Relaxed structures from a DFT study of CoCp(CO)2 adsorbed on fluorinated rutile SnO2(110), with 4.7 terminal F and 4.7 bridging F per nm²

They can include metastable forms and reference structures, such as a clean host or a free molecule. Learned potentials proposed many of the starting structures, and made any amorphous part.

A slab (C7CoF24H5O86Sn48), relaxed in r2SCAN+rVV10 with the first 78 atoms held:
171
Lattice="11.7086 0 0 4.0184 10.9974 0 0 0 35" pbc="T T F"
F 2.622 1.834 5.001
F 5.241 3.667 5.001
F 7.865 5.499 5.001
F 10.487 7.33 5.001
F 13.108 9.16 5.001
F 4.019 10.996 5
F 7.162 0.92 5.77
F 9.783 2.751 5.77
F 12.404 4.586 5.769
F 3.317 6.419 5.77
F 5.939 8.251 5.77
F 8.559 10.085 5.769
Sn 11.705 0.003 6.897
Sn 2.618 1.837 6.897
Sn 5.239 3.67 6.898
Sn 7.86 5.502 6.898
Sn 10.481 7.336 6.897
Sn 13.102 9.168 6.897
O 9.626 0.186 7.003
O 4.697 1.655 7.011
O 12.247 2.019 7.004
O 7.318 3.487 7.01
O 3.159 3.853 7.006
O 9.939 5.321 7.011
O 5.781 5.686 7.006
O 12.559 7.154 7.012
O 8.402 7.519 7.005
O 3.473 8.987 7.01
O 11.023 9.352 7.005
O 6.094 10.82 7.011
Sn 5.851 0.004 7.1
Sn 8.472 1.837 7.101
Sn 11.093 3.67 7.098
Sn 13.714 5.503 7.1
Sn 4.627 7.336 7.1
Sn 7.248 9.169 7.099
O 7.161 0.921 8.353
O 9.782 2.755 8.352
O 12.402 4.587 8.352
O 3.316 6.42 8.352
O 5.937 8.254 8.352
O 8.558 10.087 8.352
O 11.704 0.006 8.982
O 2.617 1.838 8.983
O 5.239 3.671 8.984
O 7.86 5.503 8.984
O 10.481 7.336 8.983
O 13.102 9.17 8.983
Sn 1.308 0.92 10.277
Sn 3.929 2.753 10.277
Sn 6.55 4.586 10.278
Sn 9.171 6.419 10.278
Sn 11.792 8.252 10.277
Sn 14.413 10.085 10.277
O 9.217 0.771 10.363
Sn 7.162 0.921 10.416
O 5.106 1.071 10.364
O 11.839 2.604 10.364
Sn 9.783 2.753 10.415
O 7.727 2.903 10.363
O 2.751 4.437 10.364
Sn 12.404 4.586 10.414
O 10.348 4.736 10.364
O 5.373 6.27 10.362
Sn 3.317 6.42 10.415
O 12.969 6.569 10.362
O 7.994 8.103 10.363
Sn 5.938 8.252 10.415
O 3.882 8.402 10.363
O 10.614 9.936 10.362
Sn 8.559 10.085 10.415
O 6.503 10.235 10.362
O 11.706 0.004 11.594
O 2.618 1.837 11.595
O 5.239 3.671 11.595
O 7.86 5.504 11.595
O 10.482 7.336 11.595
O 13.102 9.169 11.594
O 7.162 0.92 12.456
O 9.792 2.759 12.461
O 12.405 4.588 12.468
O 3.317 6.42 12.467
O 5.937 8.252 12.468
O 8.551 10.079 12.461
Sn 11.708 0.005 13.628
Sn 2.617 1.838 13.63
Sn 5.239 3.671 13.627
Sn 7.861 5.505 13.629
Sn 10.482 7.334 13.628
Sn 13.103 9.169 13.625
O 9.651 0.155 13.712
O 4.674 1.687 13.711
O 12.27 1.987 13.714
O 7.296 3.521 13.71
O 3.184 3.819 13.72
O 9.916 5.353 13.713
O 5.805 5.651 13.72
O 12.537 7.188 13.719
O 8.426 7.486 13.714
O 3.45 9.021 13.72
O 11.046 9.318 13.711
O 6.073 10.853 13.713
Sn 8.482 1.844 13.751
Sn 11.097 3.673 13.784
Sn 13.715 5.503 13.781
Sn 4.627 7.336 13.782
Sn 7.246 9.167 13.784
Sn 9.861 10.996 13.752
O 7.162 0.924 15.049
O 9.778 2.751 15.094
O 12.404 4.585 15.102
O 3.317 6.42 15.097
O 5.939 8.253 15.101
O 8.564 10.09 15.094
O 0.004 0.011 15.715
O 2.615 1.834 15.717
O 5.246 3.661 15.715
O 7.867 5.502 15.714
O 10.478 7.332 15.713
O 13.098 9.176 15.712
Sn 3.924 2.758 16.95
Sn 6.548 4.594 16.947
Sn 11.794 8.245 16.944
Sn 14.422 10.082 16.94
Sn 1.31 0.92 16.966
Sn 9.172 6.42 16.96
O 9.234 0.733 17.114
Sn 7.162 0.92 17.076
O 5.092 1.108 17.117
O 11.853 2.567 17.125
O 7.697 2.93 17.123
O 2.775 4.406 17.104
O 10.32 4.761 17.122
O 5.395 6.237 17.102
O 12.947 6.601 17.1
O 8.024 8.077 17.117
O 3.861 8.435 17.098
O 10.648 9.908 17.105
O 6.49 10.271 17.123
Sn 9.783 2.753 17.174
Sn 12.405 4.586 17.18
Sn 3.317 6.421 17.174
Sn 5.94 8.252 17.18
Sn 8.562 10.084 17.175
F 11.694 0.004 18.317
F 2.624 1.839 18.317
F 5.254 3.65 18.328
F 7.86 5.505 18.307
F 10.486 7.344 18.314
F 13.101 9.176 18.317
F 7.164 0.899 19.062
F 9.693 2.699 19.113
F 12.389 4.577 19.096
F 3.314 6.425 19.089
F 5.951 8.26 19.094
F 8.654 10.141 19.107
H 12.733 10.202 20.314
C 7.179 3.12 20.794
O 7.328 4.244 20.764
C 5.165 1.416 20.919
O 4.034 1.479 20.942
Co 6.941 1.38 21.061
C 12.372 10.734 21.179
H 9.746 1.469 21.3
C 8.885 0.945 21.688
H 10.482 9.655 21.651
C 11.165 10.464 21.866
C 8.07 1.353 22.807
C 7 0.444 22.916
H 8.232 2.227 23.419
H 6.191 0.49 23.629

A slab (C7CoF24H5O86Sn48), relaxed in r2SCAN+rVV10 with the first 78 atoms held:
171
Lattice="11.7086 0 0 4.0184 10.9974 0 0 0 35" pbc="T T F"
F 2.622 1.834 5.001
F 5.241 3.667 5.001
F 7.865 5.499 5.001
F 10.487 7.33 5.001
F 13.108 9.16 5.001
F 4.019 10.996 5
F 7.162 0.92 5.77
F 9.783 2.751 5.77
F 12.404 4.586 5.769
F 3.317 6.419 5.77
F 5.939 8.251 5.77
F 8.559 10.085 5.769
Sn 11.705 0.003 6.897
Sn 2.618 1.837 6.897
Sn 5.239 3.67 6.898
Sn 7.86 5.502 6.898
Sn 10.481 7.336 6.897
Sn 13.102 9.168 6.897
O 9.626 0.186 7.003
O 4.697 1.655 7.011
O 12.247 2.019 7.004
O 7.318 3.487 7.01
O 3.159 3.853 7.006
O 9.939 5.321 7.011
O 5.781 5.686 7.006
O 12.559 7.154 7.012
O 8.402 7.519 7.005
O 3.473 8.987 7.01
O 11.023 9.352 7.005
O 6.094 10.82 7.011
Sn 5.851 0.004 7.1
Sn 8.472 1.837 7.101
Sn 11.093 3.67 7.098
Sn 13.714 5.503 7.1
Sn 4.627 7.336 7.1
Sn 7.248 9.169 7.099
O 7.161 0.921 8.353
O 9.782 2.755 8.352
O 12.402 4.587 8.352
O 3.316 6.42 8.352
O 5.937 8.254 8.352
O 8.558 10.087 8.352
O 11.704 0.006 8.982
O 2.617 1.838 8.983
O 5.239 3.671 8.984
O 7.86 5.503 8.984
O 10.481 7.336 8.983
O 13.102 9.17 8.983
Sn 1.308 0.92 10.277
Sn 3.929 2.753 10.277
Sn 6.55 4.586 10.278
Sn 9.171 6.419 10.278
Sn 11.792 8.252 10.277
Sn 14.413 10.085 10.277
O 9.217 0.771 10.363
Sn 7.162 0.921 10.416
O 5.106 1.071 10.364
O 11.839 2.604 10.364
Sn 9.783 2.753 10.415
O 7.727 2.903 10.363
O 2.751 4.437 10.364
Sn 12.404 4.586 10.414
O 10.348 4.736 10.364
O 5.373 6.27 10.362
Sn 3.317 6.42 10.415
O 12.969 6.569 10.362
O 7.994 8.103 10.363
Sn 5.938 8.252 10.415
O 3.882 8.402 10.363
O 10.614 9.936 10.362
Sn 8.559 10.085 10.415
O 6.503 10.235 10.362
O 11.706 0.004 11.594
O 2.618 1.837 11.595
O 5.239 3.671 11.595
O 7.86 5.504 11.595
O 10.482 7.336 11.595
O 13.102 9.169 11.594
O 7.156 0.917 12.463
O 9.783 2.754 12.458
O 12.41 4.591 12.462
O 3.318 6.423 12.467
O 5.937 8.255 12.467
O 8.555 10.086 12.468
Sn 11.705 0.005 13.623
Sn 2.62 1.839 13.627
Sn 5.239 3.672 13.63
Sn 7.86 5.504 13.629
Sn 10.48 7.336 13.63
Sn 13.101 9.168 13.626
O 9.648 0.154 13.709
O 4.675 1.689 13.716
O 12.272 1.988 13.71
O 7.296 3.521 13.713
O 3.184 3.821 13.713
O 9.916 5.353 13.713
O 5.805 5.652 13.716
O 12.536 7.186 13.716
O 8.426 7.485 13.715
O 3.449 9.022 13.721
O 11.045 9.318 13.713
O 6.071 10.855 13.723
Sn 5.847 0.002 13.778
Sn 8.468 1.834 13.757
Sn 11.099 3.674 13.755
Sn 13.718 5.506 13.778
Sn 4.628 7.337 13.781
Sn 7.248 9.169 13.782
O 7.165 0.923 15.088
O 9.788 2.748 15.064
O 12.4 4.583 15.089
O 3.318 6.417 15.097
O 5.94 8.251 15.096
O 8.563 10.083 15.1
O 11.695 0.019 15.709
O 2.619 1.849 15.715
O 5.241 3.67 15.718
O 7.864 5.501 15.717
O 10.479 7.335 15.719
O 13.091 9.174 15.711
Sn 1.312 0.918 16.937
Sn 14.414 10.08 16.938
Sn 3.929 2.76 16.962
Sn 6.548 4.593 16.955
Sn 9.167 6.422 16.959
Sn 11.788 8.254 16.958
O 9.24 0.74 17.112
O 5.085 1.109 17.106
O 11.857 2.57 17.119
Sn 9.785 2.748 17.105
O 7.718 2.942 17.104
O 2.768 4.406 17.112
O 10.316 4.755 17.116
O 5.395 6.242 17.107
O 12.94 6.601 17.097
O 8.015 8.072 17.11
O 3.858 8.438 17.084
O 10.643 9.914 17.123
O 6.48 10.271 17.088
Sn 7.156 0.928 17.156
Sn 12.402 4.594 17.157
Sn 3.316 6.424 17.173
Sn 5.937 8.255 17.173
Sn 8.557 10.087 17.176
F 11.698 0.015 18.314
F 2.601 1.84 18.315
F 5.249 3.668 18.314
F 7.866 5.492 18.318
F 10.483 7.329 18.313
F 13.113 9.172 18.303
F 7.203 1.006 19.091
F 9.796 2.689 19.075
F 12.362 4.566 19.086
F 3.293 6.434 19.086
F 5.908 8.298 19.087
F 8.559 10.114 19.09
H 12.377 2.452 19.965
C 9.008 0.247 20.87
C 11.907 2.254 20.914
O 12.577 10.204 20.895
H 0.31 0.041 21.125
Co 9.795 1.827 21.107
C 8.282 2.775 21.227
O 7.324 3.371 21.327
C 11.681 0.993 21.509
H 11.199 4.278 21.462
C 11.251 3.226 21.696
C 10.98 1.2 22.761
C 10.711 2.568 22.869
H 10.681 0.427 23.452
H 10.162 3.051 23.664

A slab (C7CoF24H5O86Sn48), relaxed in r2SCAN+rVV10 with the first 78 atoms held:
171
Lattice="11.7086 0 0 4.0184 10.9974 0 0 0 35" pbc="T T F"
F 2.622 1.834 5.001
F 5.241 3.667 5.001
F 7.865 5.499 5.001
F 10.487 7.33 5.001
F 13.108 9.16 5.001
F 4.019 10.996 5
F 7.162 0.92 5.77
F 9.783 2.751 5.77
F 12.404 4.586 5.769
F 3.317 6.419 5.77
F 5.939 8.251 5.77
F 8.559 10.085 5.769
Sn 11.705 0.003 6.897
Sn 2.618 1.837 6.897
Sn 5.239 3.67 6.898
Sn 7.86 5.502 6.898
Sn 10.481 7.336 6.897
Sn 13.102 9.168 6.897
O 9.626 0.186 7.003
O 4.697 1.655 7.011
O 12.247 2.019 7.004
O 7.318 3.487 7.01
O 3.159 3.853 7.006
O 9.939 5.321 7.011
O 5.781 5.686 7.006
O 12.559 7.154 7.012
O 8.402 7.519 7.005
O 3.473 8.987 7.01
O 11.023 9.352 7.005
O 6.094 10.82 7.011
Sn 5.851 0.004 7.1
Sn 8.472 1.837 7.101
Sn 11.093 3.67 7.098
Sn 13.714 5.503 7.1
Sn 4.627 7.336 7.1
Sn 7.248 9.169 7.099
O 7.161 0.921 8.353
O 9.782 2.755 8.352
O 12.402 4.587 8.352
O 3.316 6.42 8.352
O 5.937 8.254 8.352
O 8.558 10.087 8.352
O 11.704 0.006 8.982
O 2.617 1.838 8.983
O 5.239 3.671 8.984
O 7.86 5.503 8.984
O 10.481 7.336 8.983
O 13.102 9.17 8.983
Sn 1.308 0.92 10.277
Sn 3.929 2.753 10.277
Sn 6.55 4.586 10.278
Sn 9.171 6.419 10.278
Sn 11.792 8.252 10.277
Sn 14.413 10.085 10.277
O 9.217 0.771 10.363
Sn 7.162 0.921 10.416
O 5.106 1.071 10.364
O 11.839 2.604 10.364
Sn 9.783 2.753 10.415
O 7.727 2.903 10.363
O 2.751 4.437 10.364
Sn 12.404 4.586 10.414
O 10.348 4.736 10.364
O 5.373 6.27 10.362
Sn 3.317 6.42 10.415
O 12.969 6.569 10.362
O 7.994 8.103 10.363
Sn 5.938 8.252 10.415
O 3.882 8.402 10.363
O 10.614 9.936 10.362
Sn 8.559 10.085 10.415
O 6.503 10.235 10.362
O 11.706 0.004 11.594
O 2.618 1.837 11.595
O 5.239 3.671 11.595
O 7.86 5.504 11.595
O 10.482 7.336 11.595
O 13.102 9.169 11.594
O 7.165 0.917 12.464
O 9.785 2.752 12.464
O 12.402 4.588 12.464
O 3.317 6.423 12.464
O 5.938 8.252 12.466
O 8.559 10.081 12.465
Sn 0.001 0.006 13.626
Sn 2.62 1.837 13.631
Sn 5.239 3.669 13.63
Sn 7.858 5.501 13.629
Sn 10.479 7.333 13.623
Sn 13.105 9.169 13.621
O 9.653 0.153 13.717
O 4.675 1.687 13.712
O 12.274 1.988 13.713
O 7.294 3.519 13.711
O 3.184 3.819 13.714
O 9.914 5.352 13.711
O 5.803 5.651 13.715
O 12.536 7.187 13.717
O 8.424 7.483 13.715
O 3.452 9.022 13.715
O 11.048 9.315 13.718
O 6.074 10.853 13.711
Sn 5.851 0.002 13.77
Sn 8.474 1.837 13.772
Sn 11.094 3.67 13.774
Sn 13.716 5.503 13.77
Sn 4.629 7.337 13.777
Sn 7.248 9.167 13.778
O 7.161 0.921 15.084
O 9.783 2.753 15.091
O 12.407 4.586 15.088
O 3.315 6.418 15.088
O 5.936 8.255 15.097
O 8.559 10.088 15.092
O 0.015 0.01 15.711
O 2.626 1.834 15.721
O 5.239 3.664 15.719
O 7.855 5.492 15.715
O 10.47 7.328 15.705
O 13.109 9.169 15.705
Sn 9.163 6.412 16.95
Sn 11.787 8.249 16.916
Sn 14.424 10.089 16.928
Sn 1.316 0.922 16.966
Sn 3.932 2.751 16.964
Sn 6.546 4.582 16.961
O 9.248 0.736 17.09
Sn 7.169 0.915 17.148
O 5.094 1.097 17.135
O 11.866 2.573 17.111
O 7.698 2.924 17.11
O 2.774 4.407 17.112
O 10.326 4.769 17.089
O 5.391 6.235 17.108
O 12.945 6.607 17.101
O 8.013 8.064 17.095
O 3.855 8.434 17.094
O 10.646 9.901 17.08
O 6.49 10.268 17.12
Sn 9.783 2.756 17.164
Sn 12.404 4.583 17.156
Sn 3.319 6.418 17.156
Sn 5.937 8.252 17.173
Sn 8.563 10.077 17.163
F 2.623 1.84 18.319
F 5.239 3.669 18.318
F 7.862 5.498 18.311
F 10.483 7.342 18.306
F 13.083 9.183 18.314
F 15.719 10.993 18.309
F 7.258 0.828 19.083
F 9.765 2.762 19.079
F 12.382 4.658 19.078
F 3.272 6.471 19.083
F 5.911 8.257 19.091
F 8.647 10.009 19.083
H 12.596 6.764 19.763
C 12.542 7.295 20.7
C 13.361 10.751 20.846
O 10.106 0.589 20.861
H 2.941 7.913 20.99
Co 12.212 9.392 20.985
C 10.727 10.383 21.133
H 10.376 7.248 21.203
C 13.634 7.908 21.358
O 9.823 10.993 21.434
C 11.38 7.547 21.462
C 13.158 8.451 22.613
C 11.777 8.231 22.677
H 13.757 8.975 23.341
H 11.112 8.553 23.463
